DFT results

Task: estimate the r2SCAN result for HfTaN in P4/nmm.
Answer: V/N 14.1 Å³ per atom